Simulation summary

| Formula | Symmetry | Method | Result |
|---|---|---|---|
| LaAu4Sb | F-43m | r2SCAN meta-GGA | elastic constant (C11) 119 GPa; elastic constant (C12) 100 GPa; elastic constant (C44) 7.1 GPa |
| TiCoPd | C2/m | r2SCAN meta-GGA | elastic constant (C46) -11.0 GPa |
| In₅Se₆ | C2/m | r2SCAN+rVV10 | elastic constant (C11) 91.2 GPa; elastic constant (C12) 35.9 GPa; elastic constant (C13) 33.7 GPa; elastic constant (C22) 96.4 GPa; elastic constant (C23) 34.6 GPa; elastic constant (C33) 69.2 GPa |
| Cs₂Th(AsO₄)₂ | I4₁/amd | r2SCAN meta-GGA | elastic constant (C11) 133 GPa; elastic constant (C12) 47.4 GPa; elastic constant (C13) 42.7 GPa; elastic constant (C33) 104 GPa; elastic constant (C44) 19.1 GPa; elastic constant (C66) 26.5 GPa |
| Ca6AuIn2 | P42/mnm | r2SCAN meta-GGA | elastic constant (C11) 52.2 GPa; elastic constant (C12) 21.2 GPa; elastic constant (C13) 17.6 GPa; elastic constant (C33) 66.6 GPa; elastic constant (C44) 24.6 GPa; elastic constant (C66) 19.3 GPa |
| Ca₃Co₄Ga₄ | I4̄3m | r2SCAN meta-GGA | elastic constant (C11) 131 GPa; elastic constant (C12) 46.5 GPa; elastic constant (C44) 39.3 GPa |
| BaZn₂Ti₂O₇ | Imm2 | r2SCAN meta-GGA | elastic constant (C44) 56.0 GPa; elastic constant (C55) 55.7 GPa; elastic constant (C66) 88.3 GPa |
| C16H20AuN4NaO4S6 | P-1 | r2SCAN+rVV10 | elastic constant (C45) 0.1 GPa; elastic constant (C46) -2.6 GPa; elastic constant (C56) -3.0 GPa |